[DFT-r2SCAN] Ta-site Ti in amorphous Ir45Ta55, arithmetic mean over sites (remark: this method missed its lab check; a learned potential made the glass; only 2 sites gave a value; sites were chosen for an easy hop of the host's atom): ΔEa vs Ta self-diffusion, vacancy hop (barrier difference − binding) = -0.19 eV
[RPBE on r2SCAN geometries] Ta-site Ga in amorphous Cu50Ta50, arithmetic mean over sites (remark: the same calculation in r2SCAN missed its lab check; a learned potential made the glass; only 2 sites gave a value; sites were chosen for an easy hop of the host's atom): ΔEa vs Ta self-diffusion, vacancy hop (barrier difference − binding) = -0.17 eV
[RPBE on r2SCAN geometries] Ta-site P in amorphous Ni50Ta50, arithmetic mean over sites (remark: the same calculation in r2SCAN missed its lab check; a learned potential made the glass; only 1 site gave a value; sites were chosen for an easy hop of the host's atom): ΔEa vs Ta self-diffusion, vacancy hop (barrier difference − binding) = 0.60 eV
[PBEsol on r2SCAN geometries] Ta-site P in amorphous Ta50N32O18, arithmetic mean over sites (remark: not checked against measurements; a learned potential made the glass; other atoms move most in some hops; some hops differ from the host atom's; only 2 sites gave a value; sites were chosen for an easy hop of the host's atom): ΔEa vs Ta self-diffusion, vacancy hop (barrier difference − binding) = 0.45 eV
[DFT-r2SCAN] Ta-site Bi in amorphous Ta50N32O18, arithmetic mean over sites (remark: not checked against measurements; a learned potential made the glass; some hops end in hardly any well; some hops differ from the host atom's; only 2 sites gave a value; sites were chosen for an easy hop of the host's atom): ΔEa vs Ta self-diffusion, vacancy hop (barrier difference − binding) = -1.06 eV
[RPBE on r2SCAN geometries] Li on Ta's site in amorphous Cu50Ta50, mean over sites (remark: the same calculation in r2SCAN missed its lab check; a learned potential made the glass; some hops end in hardly any well; only 1 site gave a value; sites were chosen for an easy hop of the host's atom): ΔEa vs Ta self-diffusion, vacancy hop (barrier difference − binding) = -0.92 eV